DFT results

1. substitutional Ti on the Al site at the Σ7(321)[-111] symmetric tilt grain boundary in CsCl-type NiAl, number of solute atoms per unit GB area = 1.09 nm⁻²: RPBE (remark: not checked against measurements) E_seg at the most stable site vs. the same site type in bulk NiAl (negative if bound) -0.28 eV